Calculated properties

Task: estimate the DD-PBE0 result for a single N-for-O substitution in a low-density model of amorphous InGaZnO₄ at 4.75 g/cm³ (averaged over sites) (remark: a learned potential made the glass; not checked against measurements, and a related check on crystals missed).
Answer: trap depth E_c − E_t (+/-) 1.60 eV and trap level E_t − E_v (+/-) 2.55 eV

Task: estimate the DD-PBE0 result for interstitial H in amorphous In-Ga-Zn oxide (In:Ga:Zn = 1:1:2) (162-atom sample no. 8) (remark: a learned potential made the glass; not checked against measurements).
Answer: +1/-1 charge-state transition level measured downward from the CBM (each charge at its preferred site, non-hydride configurations excluded at -1) -0.32 eV and (+1/-1) charge transition level below the conduction band minimum, between the most stable site of each charge state 0.06 eV

Q: What does hybrid DFT (HSE06) give for a single F-for-O substitution in an amorphous oxide with cation composition In:Ga:Zn = 4:2:3 (O site originally coordinated by Ga (1.83 Å), Zn (2.03 Å) and In (2.18 Å)) (remark: a learned potential made the glass; not checked against measurements; one site in one model)?
A: The trap depth E_c − E_t (+/-) is -1.10 eV.

Task: estimate the hybrid DFT (HSE06) result for interstitial O in amorphous In-Ga-Zn oxide (In:Ga:Zn = 2:1:1) (at a site where it rests at charge 0 as a peroxide ion, with O bonded to Zn at 2.09 Å, Zn at 2.13 Å, In at 2.36 Å, and O bonded to Ga at 1.95 Å, Zn at 2.08 Å, In at 2.36 Å) (remark: a learned potential made the glass; not checked against measurements, and a related check on crystals missed; a single hole may be bound too weakly; one site in one model; includes a lasting rearrangement of the glass).
Answer: trap depth E_c − E_t (0/-) 0.46 eV, trap depth E_c − E_t (-/2-) 1.49 eV, trap level E_t − E_v (0/-) 1.93 eV and trap level E_t − E_v (-/2-) 0.90 eV

Q: What does HSE06 (relaxed in HSE06) give for an O vacancy in amorphous In2O3 (180-atom sample no. 7) (remark: a learned potential made the glass; not checked against measurements; the RPA puts such levels lower in energy)?
A: The (+2/0) charge transition level below the conduction band minimum, between the most stable site of each charge state is -0.34 eV.